compound & space group & system & functional & calculated electronic band gap [eV] \\
\hline
Y2RhZn6 & P-3m1 & (11-20) surface, 11.1 Å film & HSE06 hybrid DFT & 0.00 \\
Zr$_{3}$Sc$_{2}$C$_{4}$(001) surface & C2/m & 14.1 Å thick & r2SCAN meta-GGA & 0.00 \\